Task: estimate the r2SCAN meta-GGA result for PdP2 in Pa-3 (on the lattice of NiP2).
Answer: Hill shear modulus 129.1 GPa, Young's modulus E in the Hill approximation 341.3 GPa, elastic stiffness coefficient c$_{11}$ 577.3 GPa, elastic stiffness coefficient c$_{12}$ 191.2 GPa and elastic stiffness coefficient c$_{44}$ 98.06 GPa

Task: estimate the MACE-MPA-0 (machine-learned potential) result for Ti3MoIr2 in P-3m1.
Answer: Hill shear modulus 86.69 GPa, Young's modulus E in the Hill approximation 230.1 GPa, elastic stiffness coefficient c$_{11}$ 323.0 GPa, elastic stiffness coefficient c$_{12}$ 167.4 GPa, elastic stiffness coefficient c$_{13}$ 164.4 GPa and elastic stiffness coefficient c$_{33}$ 356.9 GPa

Task: estimate the HSE06 hybrid DFT result for YNiO2 in P4/mmm (on the lattice of LaNiO2) (remark: doubtful).
Answer: Hill shear modulus 30.35 GPa, Young's modulus E in the Hill approximation 82.44 GPa, elastic stiffness coefficient c$_{11}$ 234.8 GPa, elastic stiffness coefficient c$_{12}$ 122.7 GPa, elastic stiffness coefficient c$_{13}$ -4.40 GPa and elastic stiffness coefficient c$_{33}$ 205.0 GPa

Q: What does GGA-PBEsol give for PbZn2O3 in Immm?
A: The Hill shear modulus is 47.41 GPa, the Young's modulus E in the Hill approximation is 127.5 GPa, the Hill-averaged Poisson ratio is 0.344, the longitudinal wave speed c$_L$ in a polycrystal is 4.827 km/s and the polycrystalline shear wave velocity is 2.352 km/s.

Task: estimate the GFN1-xTB (tight binding) result for TiS2 in C2/m.
Answer: Hill shear modulus 27.73 GPa, Young's modulus E in the Hill approximation 72.98 GPa, Hill-averaged Poisson ratio 0.316, longitudinal wave speed c$_L$ in a polycrystal 5.910 km/s and polycrystalline shear wave velocity 3.067 km/s

Q: What does PET-MAD-S 1.6 (machine-learned potential) give for V$_2$SiN$_2$S$_2$ in P-6m2?
A: The Hill shear modulus is 139.5 GPa, the Young's modulus E in the Hill approximation is 338.5 GPa, the elastic stiffness coefficient c$_{11}$ is 400.1 GPa, the elastic stiffness coefficient c$_{12}$ is 133.7 GPa, the elastic stiffness coefficient c$_{13}$ is 83.39 GPa and the elastic stiffness coefficient c$_{33}$ is 374.3 GPa.

Q: What does HSE06 hybrid DFT give for MgIn2 in I4/mmm (remark: doubtful: the k-mesh, or the interpolation on it, may be too coarse)?
A: The Hill shear modulus is 8.27 GPa, the Young's modulus E in the Hill approximation is 23.24 GPa, the elastic stiffness coefficient c$_{11}$ is 72.59 GPa, the elastic stiffness coefficient c$_{12}$ is 19.05 GPa, the elastic stiffness coefficient c$_{13}$ is 29.18 GPa and the elastic stiffness coefficient c$_{33}$ is 64.51 GPa.

Q: What does SevenNet-0 (machine-learned potential) give for BeCdZn2TeSe3 in Pm?
A: The Hill shear modulus is 15.73 GPa, the Young's modulus E in the Hill approximation is 42.96 GPa, the Hill-averaged Poisson ratio is 0.366, the longitudinal wave speed c$_L$ in a polycrystal is 3.787 km/s, the polycrystalline shear wave velocity is 1.742 km/s and the Debye temperature derived from elastic moduli is 200.7 K.